{"compound": "RuSi", "space_group": "F-43m", "method": "DFT-HSE06", "remark": "doubtful: it includes the strain energy of another functional's geometry", "E − E(CsCl-type) [meV atom⁻¹]": 1057}
{"compound": "Sc-Hf-Zn compound ScHfZn4", "space_group": "P4/mmm", "method": "PET-MAD-S 1.6 (machine-learned potential)", "K_0 [GPa]": 87}
{"compound": "magnesium gold aluminum silicide (Mg3AuAl3Si2)", "space_group": "P-62m", "method": "DFT (LDA)", "V/N [Å^3/atom]": 17.2}
{"compound": "strontium aluminum carbide (SrAl2C2)", "space_group": "P-3m1", "method": "DFT (LDA)", "harmonic mean of the directional hole effective masses [mₑ]": 0.465}